Computed values

compound	symmetry	method	ΔEf [eV per atom]
ordered YSc0.5Al0.5N2	R-3m, No. 166	DFT (LDA)	-1.9